First-principles data

1. InAl3Ga2Te3Se3 [Cm]: DFT (PBEsol) (remark: doubtful: it includes the strain energy of another functional's geometry) mixing enthalpy with respect to Cm InGa<sub>5</sub>Te<sub>3</sub>Se<sub>3</sub> and Cm InAl<sub>5</sub>Te<sub>3</sub>Se<sub>3</sub> -1.570 meV atom⁻¹